{"formula": "monoclinic Ru2Sb2TeS", "sg": "P21", "case": "(100) facet, 11.9 Å thick film", "xc": "PBE", "remark": "doubtful", "electron work function [eV]": 4.60}
{"formula": "fcc Cu", "case": "(111) facet, 10.3 Å thick film", "xc": "PW91", "electron work function [eV]": 4.72, "lab value": "work function 4.94 eV (fcc, single crystal, (111) face, photoemission)"}
{"formula": "rhombohedral zirconium niobium carbide ZrNbC2", "sg": "R-3m", "case": "(11-20) facet, 9.6 Å thick film", "xc": "PBE", "electron work function [eV]": 3.54}
{"formula": "LaNiZn", "sg": "P-62m", "case": "(10-10) surface, 6.3 Å film", "xc": "LDA", "electron work function [eV]": 2.98}
{"formula": "orthorhombic ScVGe2Si2", "sg": "Amm2", "case": "(010) facet, 3.6 Å thick film", "xc": "PBE", "electron work function [eV]": 3.93}
{"formula": "beta-Sn3N4", "case": "(0001) facet, 5.2 Å thick film", "xc": "PBE", "electron work function [eV]": 5.68}
{"formula": "trigonal hafnium tungsten carbide HfWC", "sg": "P3m1", "case": "(11-20) facet, 4.6 Å thick film", "xc": "r2SCAN", "electron work function [eV]": 3.47}
{"formula": "Au-Cu compound AuCu3", "case": "thin (111)-oriented layer, approximately 11 Å thick, with Ag on the outermost Cu sites", "xc": "PBE+D3", "electron work function [eV]": 4.84}